DFT results

According to r2SCAN + T-matrix, Cu on C's site in 4H-SiC (P63mc) (4H polytype, quasi-cubic (k) C site, neutral, 3 unpaired electrons) (remark: not checked against measurements; leaves out scattering by the defect's spin or reorientation) has a resonant phonon-scattering frequency of 4.2 THz.

According to r2SCAN + T-matrix, O on C's site in C (Fd-3m) (charge -2) (remark: not checked against measurements) has a resonant phonon-scattering frequency of 8.4 THz.

At the r2SCAN + T-matrix level, the point defect Pt_i in diamond cubic Si (Fd-3m, No. 227) (neutral) (remark: not checked against measurements; rough, as an atom is too loosely held to be harmonic) shows a resonant phonon-scattering frequency of 0.48 THz.